First-principles data

## zinc-blende gallium antimonide, Ag_{Ga}, with the pure elements as reservoirs
r²SCAN+rVV10 with HSE06 band edges results
remark: an unsure finite-size correction; not checked against measurements
formation energy with Fermi level in mid gap: 1.55 eV
most stable charge with Fermi level in mid gap: -2 e

## Si(100)(2×1) with two I atoms per dimer (one on each Si), etch step (*Si)2(*SiI)SiI + H2O(g) → (*Si)2(*SiI)Si(OH) + HI(g) (H2O replacing I), 1.18 nm² cell
HSE06-D3(BJ)//r²SCAN+rVV10 results
remark: not checked against measurements; includes the strain of a crowded layer
adsorption energy before reaction (negative if bound): -0.17 eV
reaction energy (from the separated reactants to the separated products): 0.24 eV
reaction energy (from the separated reactants to the adsorbed products, before desorption): -0.16 eV
desorption energy of the gaseous product: 0.40 eV

## surface reaction Si2H6* → SiH3SiH2* + H* over CoSi(100) (Co/Si termination) at an iPr-dad coverage of 0.6 per nm², 1.56 nm² cell, iPr-dad: 1,4-diisopropyl-1,4-diazabutadiene
harmonic transition-state theory on rev-vdW-DF2 results
remark: this method missed its lab check on clean surfaces' barriers; it may split as it lands
log10 of the forward rate constant in s⁻¹ (200 °C): 10.4
log10 of the forward rate constant in s⁻¹ (300 °C): 10.8
log10 of the forward rate constant in s⁻¹ (400 °C): 11.1

## gaseous Ru(Si(OH)3)Cp(CO)2
ωB97X-D3(BJ) results
dipole moment: 2.24 D

## SnO2 (amorphous), one N2 molecule, at one cell's bottleneck, in a ring of 5 Sn and 5 O atoms, centred 1.64 Å from the nearest atom of the undisturbed glass, closest contact N to O 2.26 Å
transition-state theory on r²SCAN+rVV10 results
remark: not checked against measurements; a learned potential made the glass; bonds of the glass change; for the intact gas, which may also react with the glass; uncertain by an order of magnitude or more; a real film may be far more permeable
log10 of the permeability in mol/(m s Pa) (that cell's, dilute gas, 25 °C): -84.1
log10 of the permeability in mol/(m s Pa) (that cell's, dilute gas, 200 °C): -58.8
log10 of the permeability in mol/(m s Pa) (that cell's, dilute gas, 400 °C): -45.9

## p(2×2) buckled-dimer reconstruction of clean Ge(100), band of the Mo-O stretch of O bonded to Mo (one mode per cell) at the reacting site after the step MoO2Cl* → MoO2* + Cl* (earlier: MoO2Cl2 dissociates at its bond to Cl), 1.3 nm² cell
rev-vdW-DF2 results
remark: the product may have lower forms
harmonic wavenumber: 916 cm-1

## amorphous In-Ga-Zn oxide (In:Ga:Zn = 3:2:1), O atom (of a hydroxyl; neighbours Zn at 2.08 Å (which has 4 O), In at 2.15 Å (6 O), In at 2.32 Å (6 O); H at 0.999 Å; 1.0 Å from the defect) at interstitial H (charge +1; as a hydroxyl; nearest metals In at 2.5 Å, Zn at 2.5 Å, Zn at 2.8 Å, In at 2.9 Å and In at 3.0 Å), 1 eV broadening, energy scale calibrated to ZnO's measured peak
r²SCAN with half a core hole results
remark: such values missed their lab check; a learned potential made the glass
onset of the O K-edge absorption (where the cross-section reaches 0.25 Mb): 532.81 eV
centroid of the O K-edge absorption (over 528 to 548 eV): 540.12 eV
peak energy of the O K-edge absorption (1st of 3 peaks): 534.2 eV
peak energy of the O K-edge absorption (2nd of 3 peaks): 541.5 eV
peak energy of the O K-edge absorption (3rd of 3 peaks): 544.9 eV

## β-Si3N4(10-10) with 4.5 NH2 and 4.5 NH per nm², etch step (*N)2SiF2 + HF(g) + HF(g) → (*N)SiF3 + *NH + HF(g) (HF breaking the Si-N back bond, with a second HF as the proton's relay; once the site has reacted with 1 HF), 1.32 nm² cell
HSE06-D3(BJ)//r²SCAN+rVV10 results
remark: not checked against measurements; other bonds change too
reaction energy (from the separated reactants to the separated products, at the best site found): -1.18 eV

## hydroxylated anatase TiO2(001), with 4.7 terminal OH per nm², Mo atom (bonded to 2 O and 2 Cl, and to O of the surface) of intact adsorbed MoO2Cl2, coverage 0.78 per nm²
r²SCAN+rVV10 results
remark: the real surface's full reconstruction is left out
shortest bond length Mo-O: 1.68 Å
longest bond length Mo-O: 1.75 Å
shortest bond length Mo-Cl: 2.26 Å
longest bond length Mo-Cl: 2.50 Å
bond length Mo-O (to the surface): 1.93 Å
height above the adsorbate-free surface's top heavy atom: 1.0 Å

## SiICH3 on the Si-terminated C49-TiSi2(021) surface (a < c < b)
r²SCAN+rVV10//rev-vdW-DF2 results
remark: the same calculation in rev-vdW-DF2 missed its lab check; some starts fell apart, so it may be short-lived
formation energy (against CH4(g), SiH4(g), HI(g) and H2(g)): -1.48 eV

## NO adsorbed on CH2CHCH2-precovered Rh(111) with 3.0 CH2CHCH2 per nm², 1.01 nm² cell
rev-vdW-DF2 results
shortest bond from adsorbate N to surface Rh: 2.01 Å
N-O bond length within the adsorbate: 1.23 Å

## gaseous SO2Br2, name: dibromodioxosulfur
binary-encounter-Bethe (BEB) theory on Hartree-Fock orbitals with an ωB97M-V threshold results
remark: this method missed its lab check
peak total electron-impact ionization cross section: 11.5 Å²

## perovskite-phase KTaO3, (110) film at -2% biaxial strain, space group Amm2, pseudocubic axes a ≤ b, single domain at 0 K and fixed strain
PBEsol results
remark: the same calculation in r2SCAN+rVV10 missed its lab check; functionals disagree on whether it's polar; seems to include a switch that may be irreversible; the cell is polar, so this may be a frozen ferroelectric's response; the soft mode is very sensitive to the pseudopotentials
permittivity between fields of ±1 MV/cm (normal to the film): 226
polarization induced by 1 MV/cm (normal to the film, in the stiffer sense): 14.93 μC/cm²
energy density stored at 1 MV/cm (normal to the film, in the stiffer sense): 4.83 J/cm³

## amorphous HfO2 on an amorphous Al2O3 substrate, O atom (bonded to 1 Al at 1.95 Å and 3 Hf at 2.15 to 2.25 Å; 4.5 Å from the defect's centre; 1.2 Å into the amorphous HfO2 from the interface) at interstitial H (charge -1; 3.5 Å into the amorphous HfO2 from the interface) in a stack
HSE06 ΔSCF results
remark: atoms' shifts narrowly missed their lab check; one small model of the interface; includes a wider rearrangement of the stack
core-level O 1s binding-energy shift (relative to the mean line inside the amorphous HfO2 without the defect): 0.39 eV

## polar orthorhombic (Pca21) HfO2 with Y on 6.25% of the cation sites, Ce on 3.12% of the cation sites and compensating vacancies on 1.56% of the O sites, stress-free, one quasi-random Hf29Y2CeO63 cell, single domain, axis 1 the long one and 3 along the polarization as counted from fluorite
LDA results
remark: not checked against measurements
elastic constant C11: 400 GPa
elastic constant C22: 396 GPa
elastic constant C33: 391 GPa
elastic constant C23: 136 GPa
elastic constant C13: 137 GPa
elastic constant C12: 165 GPa

## a-InGaZnO (In:Ga:Zn = 1:4:1), O atom (bonded to 3 Ga and 1 Zn; to 2 Ga and 1 Zn without the defect; 3.65 Å from the defect) at an O vacancy holding two H (charge +2; as one H on metal and a hydroxyl; the missing O was bonded to 3 Ga; nearest metals Ga at 1.5 Å, Zn at 2.9 Å, Ga at 3.0 Å, Ga at 3.0 Å and Ga at 3.0 Å)
HSE06 on r²SCAN geometries results
remark: such values missed their lab check; a learned potential made the glass; includes a lasting rearrangement of the glass
quadrupole coupling C_Q of ¹⁷O: 4.08 MHz